At the vdW-DF2 level, a neutral Zn vacancy in Pd2AgZn (space group Fm-3m) (32-atom cell) shows a density of states within about 0.4 eV of the Fermi energy of 0.252 states/eV per atom.
At the r²SCAN level, a neutral Pt vacancy defect (11-fold site) in Pt5PbSi (space group No. 123) (cell size N_atoms = 28) shows a density of states within about 0.4 eV of the Fermi energy of 0.226 states/eV per atom.
According to r²SCAN, a neutral Cu vacancy defect (site 1 of 2) in SrCu3O4 (space group No. 123) (cell size N_atoms = 32) has a density of states within about 0.4 eV of the Fermi energy of 0.285 states/eV per atom, a spin polarisation near the Fermi level of 9.93 % and a max. atomic spin moment m_s of 0.482 μB.
At the HSE06 level, a neutral Ru vacancy defect in RuIr7 (space group No. 225) (cell size N_atoms = 32) shows a density of states within about 0.4 eV of the Fermi energy of 0.700 states/eV per atom.
According to r²SCAN, neutral antisite As on the Pd sublattice (12-fold site) in Pd7InSb2As2 (space group No. 12) (cell size N_atoms = 48) has a density of states within about 0.4 eV of the Fermi energy of 0.335 states/eV per atom.
At the PBEsol level, a neutral Ca vacancy defect in Ca2MgPt7P3 (space group No. 119) (cell size N_atoms = 26) shows a density of states within about 0.4 eV of the Fermi energy of 0.359 states/eV per atom.
According to PBEsol, Pb substituting for Sn (site 3 of 4) in La3Ru2Sn7 (space group P2/m) (1 in 14) has a density of states within about 0.4 eV of the Fermi energy of 0.635 states/eV per atom.
At the r²SCAN level, CeAl2Ge2 (space group No. 164) shows a density of states within about 0.4 eV of the Fermi energy of 0.842 states/eV per atom, a spin polarisation near the Fermi level of 65.54 % and a max. atomic spin moment m_s of 1.077 μB.
At the LDA level, Ge substituting for Bi (site 2 of 2) in CuBi4Te7 (space group P-3m1) (1 in 12) shows a density of states within about 0.4 eV of the Fermi energy of 0.474 states/eV per atom.
According to LDA, Sn2Si9C (space group No. 156) has a density of states within about 0.4 eV of the Fermi energy of 0.163 states/eV per atom.
At the HSE06 level, a neutral Ir vacancy defect in IrAlO4 (space group No. 109) (cell size N_atoms = 48) shows a density of states within about 0.4 eV of the Fermi energy of 0.234 states/eV per atom.
At the r2SCAN+D3(BJ) level, Hf2NbSe3Te3 (space group P1) shows a density of states within about 0.4 eV of the Fermi energy of 0.415 states/eV per atom.
At the v2-sregTM level, a neutral N interstitial in VHf2TaC4 (space group No. 166) (cell size N_atoms = 32) shows a density of states within about 0.4 eV of the Fermi energy of 0.319 states/eV per atom.
At the r2SCAN+rVV10 level, Bi substituting for As in Sc2AsSb (space group No. 123) (1 of 8 replaced) shows a density of states within about 0.4 eV of the Fermi energy of 0.149 states/eV per atom.
According to r2SCAN+SOC, a neutral Pt vacancy defect in PtIn6 (space group No. 123) (cell size N_atoms = 28) has a density of states within about 0.4 eV of the Fermi energy of 0.445 states/eV per atom.
At the vdW-DF3-opt1 level, Sc5As4Se (space group No. 71) shows a density of states within about 0.4 eV of the Fermi energy of 0.242 states/eV per atom.
At the MGGAC level, Ag substituting for Ir (next to 1 Au and 6 La) in La6Ir2CoAu (space group No. 146) (1 of 6 replaced) shows a density of states within about 0.4 eV of the Fermi energy of 0.880 states/eV per atom.
According to WC, S substituting for P (site 1 of 2) in hexagonal ZrP (space group P63/mmc) (1 in 16) has a density of states within about 0.4 eV of the Fermi energy of 0.323 states/eV per atom.
At the HSE06 level, W substituting for Ti (next to 8 Al and 4 Ti) in Ti3AgAl4 (space group P2/m) (16.7% W) shows a density of states within about 0.4 eV of the Fermi energy of 0.413 states/eV per atom.
According to vdW-DF-C09, a neutral Mn vacancy defect in BaLa2Mn2O7 (space group No. 139) (cell size N_atoms = 24) has a density of states within about 0.4 eV of the Fermi energy of 0.263 states/eV per atom, a spin polarisation near the Fermi level of 91.66 %, a net spin magnetic moment per cell of 9 μB and a max. atomic spin moment m_s of 2.789 μB.
At the LDA level, Mo2GaC MAX phase (space group P63/mmc) shows a density of states within about 0.4 eV of the Fermi energy of 0.595 states/eV per atom.
At the SCAN+rVV10 level, TaAu4 (space group I4/mmm) shows a density of states within about 0.4 eV of the Fermi energy of 0.403 states/eV per atom.
At the r²SCAN level, Pt6SnPb (space group No. 123) shows a density of states within about 0.4 eV of the Fermi energy of 0.322 states/eV per atom and an energy of mixing ΔE_mix (reference states: Pt3Sn and Pt3Pb, both in space group Pm-3m) of 1.207 meV/atom.
According to optB88-vdW, RbAgF3 (space group No. 140) has a density of states within about 0.4 eV of the Fermi energy of 0.274 states/eV per atom.
According to r²SCAN, Mn2Fe3Ni3 (space group No. 99) has a density of states within about 0.4 eV of the Fermi energy of 0.625 states/eV per atom, a spin polarisation near the Fermi level of -48.80 % and a max. atomic spin moment m_s of 3.645 μB.
According to PBEsol, neutral antisite Al on the Ru sublattice in RuRhCoAl (space group No. 156) (cell size N_atoms = 36) has a density of states within about 0.4 eV of the Fermi energy of 0.924 states/eV per atom, a spin polarisation near the Fermi level of -19.62 % and a max. atomic spin moment m_s of 1.720 μB.
According to r²SCAN, neutral antisite C on the Ni sublattice in ScCo2NiC (space group No. 123) (cell size N_atoms = 30) has a density of states within about 0.4 eV of the Fermi energy of 0.598 states/eV per atom.
At the r2SCAN+SOC level, a neutral Au vacancy (8-fold site) in Y4Au3Zn (space group P4/mmm) (32-atom cell) (remark: doubtful) shows a density of states within about 0.4 eV of the Fermi energy of 0.575 states/eV per atom.
According to PBEsol, In substituting for Ge (site 1 of 3) in La2Cu3GaGe4 (space group No. 115) (1 of 16 replaced) has a density of states within about 0.4 eV of the Fermi energy of 0.274 states/eV per atom.
At the r2SCAN+rVV10 level, a neutral N self-interstitial in Zr4Mo4CN7 (space group No. 6) (cell size N_atoms = 32) shows a density of states within about 0.4 eV of the Fermi energy of 0.331 states/eV per atom.
According to rev-vdW-DF2, Pb substituting for Ti in gamma titanium aluminide (1 of 16 replaced) has a density of states within about 0.4 eV of the Fermi energy of 0.834 states/eV per atom.
At the HSE06 level, Ta3In2Se6 (space group No. 155) shows a density of states within about 0.4 eV of the Fermi energy of 0.256 states/eV per atom.